Formula; System; Theory; Remark; Density of atomic contacts across the interface between film-side O and electrode-side Ir [per nm²]; Shortest distance from a film oxygen atom to an electrode iridium atom [Å]; Mean separation of film O and electrode Ir atoms in contact across the interface [Å]; Density of atomic contacts across the interface between film-side Pb and electrode-side O [per nm²]; Shortest distance from a film lead atom to an electrode oxygen atom [Å]; Mean separation of film Pb and electrode O atoms in contact across the interface [Å]
SrIrO3/t-PbTiO3 (P4mm)/SrIrO3 (001) junction with IrO2-terminated electrodes at zero bias (short circuit); 17 cation planes thick, ending in PbO, cubic perovskite SrIrO3 strained to fit the film, abrupt single-domain model, at the interface that the polarization points toward; r2SCAN+rVV10; not checked against measurements; 6.6; 2.14; 2.14; 26.6; 2.49; 2.49